Relaxed structures from a DFT study of interstitial N near the interface of amorphous Al2O3 on amorphous InGaZn4O7

They can include metastable forms and reference structures, such as a clean host or a free molecule. Learned potentials proposed many of the starting structures, and made any amorphous part.

A periodic cell (Al52Ga11In11NO155Zn44, charge +1, net moment 2 μB), relaxed in r2SCAN:
274
Lattice="11 0 0 0 11 0 0 0 25.5228" pbc="T T T"
Al 3.626 1.363 0.051
Zn 3.564 4.395 0.057
Zn 0.553 1.331 0.218
O 5.516 3.895 0.181
O 8.563 7.758 0.184
Al 10.688 4.575 0.36
Zn 2.245 6.987 0.406
Zn 10.516 7.902 0.445
Zn 5.091 8.647 0.401
Ga 6.647 0.507 0.525
O 7.005 9.737 0.597
In 7.564 5.818 0.679
O 3.212 8.857 0.805
Zn 8.617 2.315 1.429
O 2.99 5.6 1.444
O 6.013 7.201 1.441
O 3.946 1.885 1.708
O 10.416 1.556 1.837
O 6.874 1.375 2.13
O 7.748 3.987 2.07
O 0.878 7.601 2.079
In 7.744 8.452 2.135
O 10.847 4.467 2.15
In 5.689 3.193 2.284
Zn 4.463 6.513 2.384
Zn 1.351 5.692 2.58
O 8.702 6.6 2.571
Zn 2.357 8.901 2.642
Zn 10.706 10.892 2.798
Ga 3.044 0.951 3.049
O 9.536 9.354 2.971
O 1.663 10.683 3.029
Zn 0.33 2.77 3.171
O 4.861 4.871 3.331
Zn 10.479 7.665 3.502
In 8.938 4.811 3.638
O 3.793 7.902 3.616
O 6.952 9.578 3.672
Zn 6.323 0.606 3.841
O 2.154 2.428 3.808
O 4.409 10.969 3.79
O 5.454 2.492 4.4
O 1.939 5.461 4.443
Zn 5.239 8.974 4.429
Ga 8.653 10.006 4.624
O 10.188 3.361 4.708
In 3.413 3.845 4.674
O 10.28 0.16 4.793
Zn 5.727 5.763 4.83
O 0.932 8.37 4.807
O 9.945 6.312 5.037
Zn 2.608 7.286 5.063
Zn 1.034 10.321 5.187
O 7.552 5.011 5.264
O 7.666 0.435 5.36
O 6.356 7.394 5.557
Zn 4.323 0.587 5.654
In 0.364 4.827 5.743
Zn 9.423 1.588 5.889
Ga 8.127 6.851 5.901
O 8.915 8.646 5.852
O 2.466 0.269 6.117
O 4.648 4.664 6.096
In 6.444 3.252 6.172
O 5.009 9.771 6.202
O 1.832 3.601 6.634
In 10.78 7.952 6.561
O 3.27 7.712 6.815
Zn 1.519 1.662 6.946
Zn 6.624 10.787 6.891
O 5.418 1.464 7.042
O 8.2 2.488 7.129
Zn 5.356 8.14 7.214
Zn 2.902 9.626 7.319
O 0.564 6.169 7.427
O 0.824 9.507 7.394
O 10.707 1.504 7.549
O 8.705 6.816 7.721
Zn 4.675 5.12 7.975
O 6.235 4.027 8.227
Zn 2.346 6.798 8.201
O 6.73 9.588 8.397
Zn 9.701 2.867 8.517
Ga 1.982 3.823 8.5
O 5.592 6.759 8.523
Zn 0.052 10.842 8.533
Zn 4.238 1.192 8.555
Zn 6.984 2.318 8.748
O 2.527 2.074 8.777
Zn 7.295 5.606 8.821
Zn 10.239 5.711 8.924
O 3.849 10.3 8.909
O 3.103 5.128 9.107
In 8.32 8.453 9.07
O 8.791 4.455 9.343
O 0.411 3.993 9.421
O 9.486 10.108 9.564
O 5.704 1.362 9.913
O 2.361 7.686 9.854
Zn 5.663 10.209 10.029
O 8.561 2.024 10.057
O 10.405 7.149 10.225
O 1.131 10.931 10.178
O 7.526 7.062 10.4
Zn 5.538 7.308 10.368
In 2.82 9.583 10.639
Ga 8.511 0.312 10.696
In 2.111 1.661 10.859
Ga 1.049 7.239 11.023
Ga 8.409 3.671 11.075
O 3.664 3.127 11.191
Zn 3.502 5.092 11.163
O 4.737 8.839 11.245
Zn 10.731 9.855 11.215
O 7.136 10.346 11.309
Ga 5.368 2.447 11.352
O 6.6 3.839 11.433
Zn 0.384 4.369 11.378
Zn 8.953 6.931 11.726
O 3.421 0.292 11.785
O 9.582 4.927 11.835
O 4.975 6.156 11.894
O 1.158 8.802 11.997
O 9.736 0.278 12.067
O 0.714 2.596 12.127
O 1.643 5.775 12.062
O 9.337 8.637 12.614
Zn 6.421 5.253 12.824
Ga 10.2 1.782 12.941
O 8.564 2.637 12.904
Zn 4.726 7.837 12.963
Zn 7.702 9.597 12.988
O 5.622 1.592 13.134
Al 4.054 0.493 13.37
N 3.748 4.45 13.411
O 7.974 6.2 13.633
Zn 10.958 8.727 13.629
Zn 9.591 5.184 13.786
O 2.976 7.546 13.866
Al 1.798 6.225 13.964
Ga 7.241 2.357 14.122
O 2.647 4.524 14.084
O 6.342 8.355 14.098
O 3.131 1.681 14.223
Zn 1.45 2.6 14.171
O 0.113 6.842 14.19
Zn 4.601 2.912 14.34
O 0.047 1.248 14.425
O 10.813 3.945 14.43
O 6.335 4.003 14.441
O 4.212 10.002 14.355
O 7.217 10.691 14.601
O 1.242 9.68 14.803
Al 2.843 8.93 14.941
Al 7.57 7.323 14.967
Al 5.796 9.79 15.251
Al 0.336 0.006 15.564
O 7.871 1.892 15.813
O 1.674 5.899 15.854
O 9.049 7.814 15.87
Al 8.128 0.172 16.016
O 4.3 5.667 16.018
Al 0.083 6.796 15.997
O 9.706 10.403 15.981
Al 5.937 4.812 16.092
Al 10.892 3.93 16.161
O 6.746 6.43 16.218
O 1.602 3.236 16.251
O 4.578 3.242 16.256
Al 2.952 4.465 16.28
O 5.346 0.19 16.571
O 3.166 8.373 16.581
O 10.112 5.496 16.657
O 6.373 8.928 16.702
O 0.919 0.56 17.04
O 7.43 4.21 17.021
Al 9.719 8.964 17.008
O 0.342 8.226 17.058
Al 4.879 1.775 17.223
O 9.933 2.984 17.242
Al 8.034 2.589 17.524
Al 3.58 6.549 17.467
Al 1.647 1.993 17.558
Al 8.612 5.371 17.623
Al 6.454 7.476 17.802
Al 1.917 8.663 17.845
O 7.746 10.984 17.755
O 3.302 1.53 17.988
O 3.046 4.804 17.998
Al 6.093 10.25 17.999
O 6.23 2.365 18.242
O 5.078 6.538 18.451
O 7.816 6.627 18.578
O 2.451 7.229 18.652
O 9.494 9.428 18.701
O 2.222 10.051 18.843
O 1.133 2.963 18.934
O 8.86 1.898 19.041
Al 10.248 3.094 19.115
O 5.967 8.821 19.085
O 9.185 4.577 19.161
Al 8.962 0.142 19.254
O 5.115 0.161 19.337
Al 3.346 0.331 19.29
Al 2.532 4.211 19.563
Al 5.791 3.116 19.759
O 3.986 3.127 20.117
O 6.485 4.713 20.09
O 1.132 5.319 20.09
Al 5.21 5.938 20.116
Al 10.013 8.506 20.098
Al 8.192 5.638 20.204
O 0.74 8.418 20.157
O 10.691 0.26 20.279
Al 2.025 6.981 20.359
Al 1.189 10.15 20.449
O 9.351 6.996 20.504
Al 5.048 8.649 20.596
O 7.778 10.825 20.572
O 3.579 5.591 20.652
O 2.462 0.417 20.816
Al 6.13 0.356 20.898
O 10.552 3.034 20.949
O 3.317 8.348 20.999
O 5.941 2.083 21.177
O 5.87 7.169 21.21
Al 0.561 4.385 21.444
Al 10.756 1.438 21.688
O 9.534 9.197 21.67
O 5.306 9.996 21.673
Al 4.286 2.638 21.867
O 2.19 3.779 22.034
O 8.37 5.563 22.064
O 1.838 6.655 22.162
Al 9.037 7.306 22.229
Al 8.421 10.494 22.25
O 0.96 10.074 22.383
O 9.244 1.142 22.54
Al 3.29 5.346 22.532
Al 2.362 0.325 22.61
O 3.98 1.151 22.778
O 4.724 4.098 22.823
Al 2.98 8.08 22.777
O 1.082 1.626 22.944
O 6.847 0.327 23.002
O 10.784 4.819 22.985
O 7.636 7.957 23.025
Al 5.981 7.229 23.113
O 4.218 6.836 23.176
O 10.445 7.504 23.308
O 7.553 3.385 23.413
Al 8.955 4.584 23.371
Al 10.627 9.322 23.406
Al 5.077 10.569 23.407
O 3.266 9.853 23.508
Al 7.905 1.668 23.567
Al 0.829 6.363 23.686
Al 1.652 3.268 23.781
O 8.974 9.961 23.92
Al 6.042 4.225 24.02
O 2.279 5.09 24.096
O 5.756 8.877 24.114
O 6.542 5.887 24.228
O 1.947 7.872 24.255
Al 7.707 8.902 24.578
O 3.042 2.745 24.747
Al 2.128 9.579 25.038
O 5.054 0.423 25.097
O 0.407 3.159 25.119
O 0.304 9.549 25.116
O 9.075 4.727 25.15
O 8.021 1.479 25.291
O 0.346 6.142 25.445
O 2.181 0.336 25.506

A periodic cell (Al52Ga11In11NO155Zn44, net moment 1 μB), relaxed in r2SCAN:
274
Lattice="11 0 0 0 11 0 0 0 25.5228" pbc="T T T"
Al 3.623 1.354 0.046
Zn 3.572 4.402 0.048
Zn 0.549 1.329 0.19
O 5.522 3.902 0.172
O 8.558 7.748 0.17
Al 10.681 4.578 0.353
Zn 2.244 6.972 0.379
Zn 10.511 7.902 0.44
Zn 5.085 8.636 0.381
Ga 6.646 0.5 0.523
O 7.007 9.731 0.579
In 7.556 5.813 0.667
O 3.206 8.847 0.791
Zn 8.61 2.309 1.425
O 2.981 5.601 1.439
O 5.998 7.198 1.432
O 3.947 1.867 1.706
O 10.413 1.552 1.816
O 6.868 1.369 2.126
O 7.743 3.982 2.061
O 10.838 4.467 2.143
O 0.862 7.598 2.086
In 7.737 8.447 2.117
In 5.687 3.19 2.271
Zn 4.449 6.517 2.383
Zn 1.341 5.693 2.573
O 8.673 6.589 2.558
Zn 2.346 8.895 2.616
Zn 10.699 10.886 2.769
O 9.532 9.351 2.937
Ga 3.033 0.945 3.046
O 1.653 10.671 3.024
Zn 0.309 2.764 3.159
O 4.833 4.861 3.308
Zn 10.458 7.665 3.511
In 8.911 4.807 3.64
O 3.774 7.91 3.61
O 6.944 9.619 3.618
O 2.136 2.419 3.791
O 4.385 10.981 3.82
Zn 6.291 0.644 3.864
O 5.478 2.517 4.38
O 1.93 5.455 4.438
Zn 5.258 8.971 4.381
Ga 8.627 10.024 4.583
O 10.16 3.345 4.692
In 3.4 3.825 4.666
O 10.261 0.166 4.764
Zn 5.718 5.718 4.807
O 0.883 8.355 4.838
O 9.923 6.292 5.017
Zn 2.57 7.297 5.047
Zn 0.988 10.297 5.167
O 7.54 5.001 5.285
O 7.662 0.451 5.354
O 6.33 7.377 5.464
Zn 4.271 0.482 5.712
In 0.343 4.811 5.718
O 8.878 8.637 5.769
Zn 9.398 1.578 5.896
Ga 8.087 6.857 5.891
O 4.622 4.654 6.091
O 2.412 0.189 6.151
In 6.417 3.235 6.195
O 5.125 9.759 6.164
O 1.79 3.527 6.581
In 10.699 7.924 6.583
O 3.215 7.748 6.803
Zn 6.654 10.813 6.924
O 5.363 1.457 7.027
Zn 1.482 1.598 6.966
Zn 5.266 8.117 7.105
O 8.169 2.47 7.151
O 0.539 6.134 7.403
Zn 2.725 9.592 7.44
O 0.704 9.482 7.451
O 10.674 1.478 7.563
O 8.749 6.9 7.701
Zn 4.662 5.119 7.981
O 6.213 4.033 8.24
Zn 2.291 6.786 8.177
Ga 1.903 3.779 8.434
O 5.622 6.784 8.397
Zn 9.677 2.873 8.523
O 6.794 9.723 8.494
Zn 4.206 1.177 8.56
Zn 0.004 10.845 8.618
O 2.509 2.081 8.839
Zn 6.977 2.342 8.799
Zn 7.256 5.618 8.902
Zn 10.203 5.72 8.925
O 3.813 10.293 8.89
O 3.026 5.091 8.999
In 8.352 8.511 9.104
O 0.353 3.983 9.377
O 8.757 4.472 9.351
O 9.511 10.126 9.705
O 2.322 7.727 9.803
O 5.651 1.403 9.929
O 8.568 2.031 10.062
Zn 5.73 10.322 10.113
Zn 5.493 7.511 10.167
O 1.139 10.935 10.217
O 10.397 7.124 10.251
O 7.489 7.121 10.385
In 2.83 9.596 10.663
Ga 8.58 0.372 10.834
In 2.097 1.654 10.945
Zn 3.199 4.934 11.03
Ga 1.056 7.249 11.024
Ga 8.422 3.64 11.113
O 4.798 5.951 11.15
O 4.775 8.912 11.223
Zn 0.35 4.38 11.342
Ga 5.382 2.483 11.394
O 3.644 3.111 11.443
O 6.622 3.852 11.407
Zn 10.776 9.935 11.388
O 7.172 10.444 11.433
Zn 8.918 6.959 11.739
O 3.412 0.28 11.838
O 9.57 4.92 11.849
O 1.664 5.747 12.014
O 1.205 8.787 12.019
O 0.712 2.661 12.14
O 9.819 0.405 12.18
N 5.215 6.213 12.427
O 9.433 8.65 12.653
O 8.466 2.583 12.918
Zn 6.664 5.115 12.972
Zn 4.829 8.019 13.015
O 5.593 1.616 13.121
Ga 10.202 1.96 13.134
Zn 7.814 9.641 13.061
Al 4.088 0.534 13.413
O 8.114 6.248 13.664
Zn 0.066 8.587 13.684
Zn 9.772 5.304 13.794
O 3.033 7.567 13.867
Al 2.069 6.089 14.044
Zn 1.587 2.724 14.13
Zn 4.362 3.234 14.141
O 6.489 8.443 14.146
Ga 7.14 2.234 14.153
O 2.774 4.435 14.227
O 0.282 6.684 14.238
O 3.186 1.662 14.318
O 4.287 9.983 14.332
O 0.228 1.256 14.429
O 10.596 3.741 14.404
O 6.278 3.925 14.461
O 7.242 10.812 14.612
O 1.28 9.64 14.835
Al 7.646 7.342 14.995
Al 2.897 8.928 14.953
Al 5.858 9.834 15.275
Al 0.407 0.007 15.564
O 7.89 1.918 15.844
O 9.123 7.813 15.883
Al 8.191 0.212 16.041
O 4.385 5.68 16.023
O 1.874 6.028 16.001
O 9.751 10.416 15.972
Al 10.8 3.783 16.129
Al 5.946 4.777 16.097
Al 0.229 6.733 16.066
O 4.58 3.242 16.203
Al 2.996 4.432 16.165
O 6.83 6.405 16.218
O 1.529 3.262 16.279
O 5.358 0.18 16.579
O 10.164 5.43 16.616
O 3.237 8.436 16.6
O 6.443 8.945 16.713
Al 9.787 8.972 17.002
O 0.93 0.538 17.078
Al 4.857 1.792 17.149
O 7.433 4.197 17.051
O 0.391 8.211 17.086
O 9.897 2.898 17.287
Al 3.538 6.491 17.413
Al 1.641 2.002 17.55
Al 7.998 2.57 17.568
Al 8.618 5.389 17.578
O 7.771 0.022 17.772
Al 6.452 7.471 17.789
Al 1.978 8.671 17.841
O 3.304 1.534 17.971
O 3.087 4.738 17.953
Al 6.114 10.26 18.006
O 6.194 2.349 18.23
O 5.059 6.556 18.434
O 7.818 6.625 18.575
O 2.462 7.213 18.641
O 9.519 9.443 18.694
O 2.247 10.045 18.867
O 1.127 2.938 18.956
O 8.815 1.921 19.128
Al 10.234 3.09 19.131
O 9.213 4.599 19.135
O 5.984 8.825 19.083
O 5.117 0.15 19.349
Al 8.969 0.155 19.269
Al 3.354 0.352 19.284
Al 2.528 4.189 19.504
Al 5.767 3.107 19.744
O 3.966 3.11 20.122
O 6.477 4.704 20.073
O 1.15 5.305 20.078
Al 5.208 5.939 20.083
Al 10.027 8.511 20.089
Al 8.197 5.64 20.172
O 0.752 8.415 20.175
O 10.698 0.264 20.287
Al 2.042 6.969 20.344
Al 1.204 10.149 20.445
O 9.353 7.005 20.491
O 3.587 5.585 20.648
Al 5.051 8.65 20.581
O 7.776 10.809 20.578
O 2.467 0.429 20.82
Al 6.128 0.352 20.89
O 10.549 3.041 20.969
O 3.323 8.344 20.996
O 5.931 2.078 21.173
O 5.867 7.164 21.198
Al 0.582 4.381 21.437
Al 10.758 1.44 21.692
O 9.545 9.199 21.669
O 5.31 9.989 21.675
Al 4.276 2.633 21.863
O 8.376 5.56 22.045
O 2.195 3.77 22.055
O 1.842 6.643 22.153
Al 9.038 7.304 22.212
Al 8.421 10.488 22.249
O 0.967 10.074 22.388
O 9.246 1.135 22.544
Al 3.295 5.341 22.519
Al 2.363 0.325 22.609
O 3.978 1.152 22.793
O 4.722 4.09 22.825
Al 2.982 8.074 22.765
O 6.847 0.324 23.008
O 1.079 1.622 22.958
O 10.794 4.825 22.978
O 7.637 7.956 23.008
Al 5.982 7.225 23.089
O 4.219 6.832 23.175
O 10.442 7.499 23.301
O 7.558 3.384 23.403
Al 8.963 4.583 23.351
Al 10.626 9.316 23.392
Al 5.078 10.565 23.402
O 3.27 9.848 23.505
Al 7.904 1.666 23.562
Al 0.826 6.36 23.672
Al 1.654 3.272 23.785
O 8.974 9.954 23.918
Al 6.047 4.224 24.005
O 2.285 5.097 24.101
O 5.758 8.868 24.104
O 6.544 5.887 24.213
O 1.941 7.871 24.239
Al 7.704 8.895 24.564
O 3.034 2.746 24.764
Al 2.124 9.574 25.022
O 5.051 0.412 25.099
O 0.402 3.164 25.114
O 9.073 4.729 25.134
O 0.301 9.544 25.109
O 8.014 1.48 25.287
O 0.343 6.145 25.439
O 2.178 0.328 25.502

A periodic cell (Al52Ga11In11NO155Zn44, charge +2, net moment 1 μB), relaxed in r2SCAN:
274
Lattice="11 0 0 0 11 0 0 0 25.5228" pbc="T T T"
Al 3.638 1.394 0.061
Zn 3.597 4.442 0.053
Zn 0.564 1.375 0.21
O 5.556 3.96 0.174
O 8.565 7.777 0.169
Al 10.689 4.619 0.354
Zn 2.251 7.004 0.384
Zn 10.519 7.939 0.439
Zn 5.096 8.672 0.361
Ga 6.652 0.521 0.51
O 6.989 9.745 0.584
In 7.556 5.825 0.652
O 3.218 8.877 0.788
Zn 8.636 2.318 1.425
O 2.998 5.628 1.447
O 6.017 7.213 1.409
O 3.972 1.896 1.721
O 10.433 1.565 1.84
O 6.891 1.373 2.126
O 7.771 3.993 2.065
O 10.852 4.494 2.148
O 0.886 7.617 2.074
In 7.748 8.457 2.118
In 5.72 3.2 2.276
Zn 4.486 6.523 2.373
Zn 1.364 5.713 2.585
O 8.722 6.616 2.578
Zn 2.373 8.897 2.637
Zn 10.718 10.9 2.806
O 9.539 9.362 2.97
O 1.679 10.682 3.047
Ga 3.061 0.95 3.052
Zn 0.348 2.793 3.16
O 4.893 4.878 3.325
Zn 10.479 7.661 3.49
In 8.954 4.82 3.636
O 3.8 7.889 3.624
O 6.955 9.542 3.684
Zn 6.343 0.575 3.821
O 2.166 2.425 3.819
O 4.426 10.956 3.785
O 5.46 2.478 4.401
Zn 5.246 8.948 4.442
O 1.944 5.437 4.454
In 3.446 3.845 4.639
Ga 8.668 9.973 4.632
O 10.204 3.355 4.71
O 10.297 0.135 4.81
Zn 5.747 5.754 4.842
O 0.954 8.349 4.799
O 9.959 6.298 5.068
Zn 2.626 7.258 5.071
Zn 1.069 10.31 5.182
O 7.568 4.994 5.277
O 7.667 0.395 5.361
Zn 4.354 0.579 5.638
O 6.369 7.37 5.605
In 0.372 4.814 5.768
Zn 9.438 1.574 5.866
Ga 8.142 6.829 5.946
O 8.93 8.617 5.874
O 2.496 0.286 6.131
O 4.657 4.64 6.097
In 6.457 3.229 6.16
O 4.965 9.722 6.221
In 10.806 7.933 6.55
O 1.822 3.608 6.711
O 3.29 7.627 6.844
Zn 1.548 1.68 6.935
Zn 6.629 10.699 6.871
O 5.45 1.406 7.058
O 8.212 2.447 7.119
Zn 5.381 8.073 7.254
Zn 2.96 9.577 7.257
O 0.883 9.479 7.357
O 10.741 1.497 7.548
O 0.538 6.156 7.483
O 8.672 6.769 7.787
Zn 4.662 5.058 7.982
O 6.218 3.941 8.234
Zn 2.34 6.762 8.238
O 6.741 9.479 8.367
Zn 4.214 1.113 8.525
Zn 9.701 2.828 8.497
Zn 0.082 10.81 8.458
Ga 1.952 3.816 8.57
O 5.593 6.677 8.586
Zn 6.952 2.197 8.686
Zn 7.282 5.522 8.81
O 2.591 2.103 8.898
O 3.856 10.223 8.897
Zn 10.219 5.69 8.981
O 3.119 5.093 9.172
In 8.277 8.358 9.206
O 8.783 4.376 9.335
O 0.399 3.996 9.508
O 9.55 10.012 9.528
O 5.699 1.238 9.889
O 2.195 7.663 9.882
O 8.573 1.899 10.049
Zn 5.641 10.075 9.978
O 1.165 10.919 10.115
O 10.279 7.035 10.426
O 7.507 6.943 10.531
Zn 5.529 7.111 10.469
Ga 8.531 0.181 10.628
In 2.821 9.5 10.606
In 2.123 1.631 10.928
Ga 8.38 3.556 11.011
Ga 0.971 7.153 11.115
Zn 10.857 9.906 11.114
Zn 3.443 5.03 11.206
O 4.724 8.715 11.221
O 7.236 10.05 11.157
Ga 5.38 2.307 11.33
O 6.592 3.706 11.399
Zn 0.326 4.29 11.498
O 3.706 3.094 11.564
O 3.319 0.158 11.787
O 9.488 4.74 11.918
Zn 8.871 6.702 11.912
O 4.907 6.003 12.05
O 0.601 2.447 12.11
O 1.666 5.678 12.07
O 0.975 8.728 12.066
O 9.613 10.987 12.157
O 5.573 1.293 12.941
Zn 6.302 4.985 12.893
Zn 7.678 9.578 12.946
Ga 10.162 1.549 12.956
O 8.536 2.446 12.989
Zn 4.781 7.805 12.994
Al 3.997 0.44 13.35
O 8.975 8.166 13.406
Zn 10.9 8.533 13.715
Zn 9.13 4.445 13.848
O 7.797 5.826 13.792
O 3.048 7.544 13.85
Zn 4.222 3.184 13.912
Al 2.033 6.078 13.944
Ga 7.099 1.815 14.018
O 3.073 1.642 14.149
O 6.381 8.404 14.108
Zn 1.423 2.645 14.169
O 6.233 3.482 14.346
O 2.791 4.476 14.26
O 0.407 6.772 14.349
O 4.204 9.985 14.368
O 0.011 1.194 14.478
O 10.789 3.911 14.458
O 7.182 10.853 14.548
Al 7.814 7.358 14.712
O 1.205 9.643 14.783
Al 2.814 8.922 14.924
Al 5.786 9.815 15.241
Al 0.265 10.906 15.582
O 7.928 1.879 15.838
O 4.39 5.969 15.902
O 9.597 10.216 15.926
N 5.664 5.658 15.974
Al 8.102 0.146 16.087
O 4.451 3.218 16.085
Al 2.983 4.401 16.149
O 2.039 6.037 16.104
Al 0.422 6.737 16.111
O 6.456 6.704 16.125
Al 6.201 3.861 16.155
Al 10.945 3.903 16.168
O 8.893 7.47 16.191
O 1.597 3.215 16.278
O 5.341 0.258 16.533
O 3.138 8.486 16.599
O 7.845 4.3 16.741
O 6.534 9.12 16.715
O 10.432 5.476 16.794
Al 9.658 8.832 17.044
O 0.801 0.472 17.085
Al 4.701 1.789 17.116
O 0.338 8.253 17.066
O 10.133 2.874 17.275
Al 8.343 2.663 17.43
Al 3.402 6.597 17.431
Al 8.776 5.65 17.491
Al 1.495 1.961 17.561
O 7.748 0.148 17.825
Al 6.376 7.668 17.848
O 3.189 1.53 17.931
O 6.112 2.752 17.884
O 3.213 4.786 17.915
Al 1.899 8.777 17.867
Al 6.102 10.421 18.012
O 4.962 6.729 18.403
O 7.71 6.673 18.496
O 2.34 7.278 18.643
O 9.462 9.487 18.68
O 2.276 10.11 18.905
O 1.158 3.002 18.955
O 8.85 2.035 19.071
O 9.213 4.693 19.054
O 5.888 8.99 19.067
Al 10.29 3.214 19.164
Al 8.985 0.246 19.267
O 5.155 0.416 19.279
Al 3.351 0.451 19.32
Al 2.551 4.248 19.467
Al 5.751 3.201 19.611
O 3.965 3.142 20.049
O 6.444 4.795 19.973
Al 5.173 6.028 20.027
O 1.143 5.339 20.059
Al 8.158 5.688 20.111
Al 9.992 8.599 20.092
O 0.716 8.489 20.167
O 10.689 0.333 20.267
Al 1.993 7.024 20.354
O 9.26 7.102 20.426
Al 1.198 10.212 20.471
O 3.574 5.629 20.61
Al 5.002 8.723 20.587
O 7.793 10.899 20.566
O 2.443 0.518 20.829
Al 6.163 0.474 20.915
O 10.565 3.104 20.974
O 3.284 8.4 20.994
O 5.981 2.215 21.068
O 5.851 7.243 21.148
Al 0.62 4.432 21.454
O 5.27 10.104 21.608
Al 10.775 1.496 21.702
O 9.538 9.264 21.671
Al 4.309 2.713 21.809
O 8.402 5.583 21.988
O 2.228 3.817 22.05
O 1.833 6.676 22.147
Al 9.03 7.334 22.181
Al 8.427 10.555 22.241
O 0.952 10.152 22.382
O 9.262 1.191 22.547
Al 3.305 5.387 22.511
Al 2.374 0.402 22.617
O 4.014 1.225 22.736
O 4.744 4.153 22.791
Al 2.974 8.125 22.767
O 6.833 0.419 22.934
O 1.093 1.69 22.965
O 10.809 4.87 22.98
O 7.639 7.982 22.993
O 4.222 6.888 23.141
Al 5.983 7.271 23.065
Al 8.971 4.632 23.331
O 10.441 7.542 23.265
O 7.566 3.436 23.392
Al 10.613 9.365 23.389
Al 5.069 10.635 23.373
O 3.264 9.916 23.492
Al 7.914 1.725 23.559
Al 0.823 6.404 23.673
Al 1.683 3.322 23.798
O 8.947 10.004 23.912
Al 6.055 4.271 23.991
O 2.307 5.144 24.1
O 5.76 8.934 24.062
O 6.549 5.935 24.184
O 1.946 7.916 24.235
Al 7.704 8.916 24.556
O 3.071 2.785 24.761
Al 2.125 9.618 25.029
O 5.063 0.467 25.074
O 0.432 3.209 25.13
O 9.083 4.768 25.121
O 0.298 9.584 25.099
O 8.013 1.509 25.278
O 0.348 6.186 25.432
O 2.19 0.37 25.514
